Simulation summary

PdSeO$_4$ (palladium selenate) (space group C2/c); HSE06; calculated smallest direct gap 3.46 eV; calculated E$_g$^SOC 3.24 eV
Cu$_3$ZnFe$_4$O$_{12}$ (space group Im$\bar{3}$); r2SCAN+U; saturation magnetisation μ_0M_s 0.54 T; spin polarization P at the Fermi energy 100 %
Ga2Al (space group P4/mmm); r2SCAN; L* (CIELAB colour) 93; a* 2; CIELAB yellow-blue coordinate b* 6; C* 6
Fe4ZnGe (space group C2/m); r2SCAN; plasma frequency ω$_p$ 5.29 eV; rms Fermi velocity ⟨v_F²⟩^(1/2) 6.74 ×10⁵ m/s; ρλ 13.1 ×10⁻¹⁶ Ω m²; ω$_p$,min 4.81 eV; maximum plasma frequency 5.76 eV; product of resistivity and electron mean free path along the most favourable axis 11.7 ×10⁻¹⁶ Ω m²
ordered Sc$_3$GeSe$_{0.5}$S$_{1.5}$ (space group C2/m); r2SCAN (remark: metallic, and in good metals electrons carry most of the heat); K/μ 1.47; longitudinal elastic wave velocity (v$_l$) 6.36 km/s; transverse sound velocity 3.80 km/s; v$_m$ 4.20 km/s; T$_D$ 466 K; lower limit of lattice thermal conductivity 1.1 W/m-K
C$_9$H$_8$F$_7$NSi (space group P$\bar{1}$); r2SCAN + SOC; hole-band spin splitting 0.00 meV; k-linear spin-splitting coefficient of the valence band 0.00 eV Å; spin splitting of the conduction band 0.00 meV; CB spin-splitting coefficient α 0.00 eV Å
BaTiTeO$_6$ (space group P312); r2SCAN; Te 5p electron count per atom (filled states) 1.2; centre of gravity of the occupied Te 5p states with respect to the top of the valence band -4.75 eV; O 2p electron count per atom (filled states) 5.0; centre of gravity of the occupied O 2p states with respect to the top of the valence band -1.84 eV
V5Te8 (space group C2/m); r2SCAN+rVV10; V-projected spin moment magnitude from a calculation with spin-orbit coupling 1.95 μ_B; Te-projected spin moment magnitude from a calculation with spin-orbit coupling 0.16 μ_B; total spin mag. moment incl. SO coupling 9.39 μB per formula unit
Cs$_2$CdNp$_2$Se$_6$ (space group C2/m); r2SCAN+rVV10; distance to the convex hull 61 meV per atom; cohesive energy (E$_{coh}$) 4.05 eV atom⁻¹; mass per unit volume 5.83 g/cm³; formation energy with SOC -1.418 eV atom⁻¹
K$_2$AgPaSe$_4$ (space group P2/m); r2SCAN+rVV10; calculated band gap 0.72 eV
CeInTe$_2$ (space group R$\bar{3}$m); HSE06; calculated smallest direct gap 0.61 eV
perovskite LuGaO3 (space group Pnma); r2SCAN; Lu 5d electron count per atom (filled states) 1.2; centre of gravity of the occupied Lu 5d states with respect to the top of the valence band -2.48 eV; Lu 4f electron count per atom (filled states) 14; centre of gravity of the occupied Lu 4f states with respect to the top of the valence band -1.50 eV; Ga 4s electron count per atom (filled states) 0.5; centre of gravity of the occupied Ga 4s states with respect to the top of the valence band -5.50 eV